Simulation summary

We ran r²SCAN+rVV10 on Y₆SnSb₂Te₃ in C2/m, no. 12 and found that its Te-5p N(EF) per eV per Te atom is 0.067.
We ran r2SCAN meta-GGA on Sc2Ti4N3S3 in C2/c and found that its volume per atom is 12.8 Å^3/atom.
We ran r2SCAN meta-GGA on CaYPdPt in Amm2 and found that its reflectance at a wavelength of 450 nm is 47 %, its reflectance at a wavelength of 550 nm is 47 %, its reflectance at a wavelength of 633 nm is 50 % and its reflectance at a wavelength of 650 nm is 52 %.
When HfRhAu in I4mm, no. 107 is calculated with r2SCAN meta-GGA, the reflectance at a wavelength of 450 nm is 44 %, the reflectance at a wavelength of 550 nm is 41 %, the reflectance at a wavelength of 633 nm is 39 % and the reflectance at a wavelength of 650 nm is 39 %.
We ran r²SCAN+rVV10 on PbInSe2Br in P21/m and found that its electron m* at 9° relative to the c axis is 0.21 m_e, its CB effective mass me* at 9° from the a* direction is 0.60 m_e and its electron effective mass me* along the b direction is 0.92 m_e.
When La2Ru2Sn in C2/c is calculated with r2SCAN meta-GGA, the Fermi-level density of states g(EF) in the presence of SOC is 0.34 per eV per atom.
We ran r2SCAN meta-GGA on CaRh₃Ge₂ in P6/mmm, no. 191 and found that its bare conduction-electron plasma energy Ep is 5.58 eV, its smallest principal value of unscreened ħω_p is 3.17 eV, its −ε1/ε2 at 633 nm is 0.30, its percentage of solar radiation absorbed by an opaque slab is 39 %, its T_lum (film thickness 10 nm) is 31 % and its interband ε2 averaged over 800–2500 nm is 18.
When CaAu in Pnma is calculated with r2SCAN meta-GGA, the avg. Bader vol. (Ca) is 14.7 Å³ and the avg. Bader vol. (Au) is 35.5 Å³.
When AlHf4N2S in P-6m2 is calculated with r2SCAN meta-GGA, the volume-normalised absorption cross-section of a small spherical particle in water over 400–700 nm is 15 μm²/μm³ and the volume-normalised absorption cross-section of a small spherical particle in water over 700–1350 nm is 5.6 μm²/μm³.
We ran r2SCAN meta-GGA on LaIr2SnP in P4/nmm and found that its lanthanum electric field gradient (Vzz) is -3.95 ×10²¹ V/m², its EFG asymmetry parameter η at the La site is 0.00, its magnitude of e²qQ/h at the La site is 19.7 MHz, its highest La NQR frequency is 4.22 MHz, its tin electric field gradient (Vzz) is -3.55 ×10²¹ V/m² and its EFG asymmetry parameter η at the Sn site is 0.00.
When Sn₃P₂Se₆ in P-3, no. 147 is calculated with r²SCAN+rVV10, the ε2^inter(3 eV) is 15 and the ε2^inter(5 eV) is 9.2.
We ran r2SCAN meta-GGA on MoZn₂ in Fd-3m, no. 227 and found that its avg. Bader vol. (Mo) is 16.7 Å³ and its avg. Bader vol. (Zn) is 12.2 Å³.
When Ce8Re13B12 in R-3m is calculated with r2SCAN meta-GGA, the ρλ along the worst axis is 28.6 ×10⁻¹⁶ Ω m².
When RaAl₂O₄ in P6₃22, no. 182 is calculated with r2SCAN meta-GGA, the formation energy from the elements is -3.29 eV/atom.
We ran r²SCAN+rVV10 on MnGe₂Se₄ in R-3m, no. 166 and found that its shear modulus G is 22.6 GPa, its tensile modulus is 57.6 GPa, its Poisson's ratio σ is 0.27, its crystal density is 5.62 g cm⁻³, its modulus of hydrostatic compression is 38.9 GPa and its elastic anisotropy index Aᵁ is 1.9.
When ScNiAu₂ in I-4m2, no. 119 is calculated with r2SCAN meta-GGA, the intraband plasma frequency is 4.45 eV, the square root of the mean-square Fermi velocity is 6.19 ×10⁵ m/s, the λ × ρ0 is 16.1 ×10⁻¹⁶ Ω m², the lowest Drude plasma frequency is 4.24 eV, the plasma frequency along the direction where it is highest is 4.84 eV and the resistivity–mean free path product along the best axis is 13.2 ×10⁻¹⁶ Ω m².
When La6Sn2TeSe3 in C2/m is calculated with HSE06 hybrid DFT, the calculated energy gap including spin-orbit interaction is 0.00 eV.
When Y₃Ni₂Ge₇ in Cmmm, no. 65 is calculated with r2SCAN meta-GGA, the N(EF) is 0.29 per eV per atom.
When TaVGe₄ in C2/m, no. 12 is calculated with r2SCAN meta-GGA (remark: metallic, and in good metals electrons carry most of the heat), the K/G is 1.25, the speed of sound (longitudinal) is 5.78 km/s, the transverse elastic wave velocity vt is 3.60 km/s, the average elastic wave velocity vm is 3.96 km/s, the TD is 475 K and the minimum lattice thermal conductivity is 1.2 W m⁻¹ K⁻¹.
We ran r²SCAN+rVV10 on C₁₀H₁₄Br₂ClN in P-1, no. 2 and found that its mh* (∥ a) is 1.5 m_e, its effective mass of holes at 7° to the ac-plane normal is 20 m_e and its mh* (9° from c) is 48 m_e.
We ran r²SCAN+rVV10 on La₆RuSe₅ in C2/m, no. 12 and found that its formation energy from the elements is -1.92 eV/atom.
When BaCu2Ga3 in P6/mmm is calculated with r2SCAN meta-GGA, the intraband plasma frequency is 5.66 eV, the square root of the mean-square Fermi velocity is 8.36 ×10⁵ m/s, the λ × ρ0 is 13.4 ×10⁻¹⁶ Ω m², the lowest Drude plasma frequency is 5.56 eV, the plasma frequency along the direction where it is highest is 5.86 eV and the resistivity–mean free path product along the best axis is 12.8 ×10⁻¹⁶ Ω m².
When Ca₈Rh₂Ir in Cm, no. 8 is calculated with r2SCAN meta-GGA, the Ca-3d N(EF) per eV per Ca atom is 0.33, the Rh-4d N(EF) per eV per Rh atom is 0.19 and the Ir-5d N(EF) per eV per Ir atom is 0.21.
When V3SCl7 in Cm is calculated with r²SCAN+U+rVV10, the sulfur electric field gradient (Vzz) is 0.68 ×10²¹ V/m², the EFG asymmetry parameter η at the S site is 0.59, the magnitude of e²qQ/h at the S site is 1.15 MHz and the highest S NQR frequency is 0.605 MHz.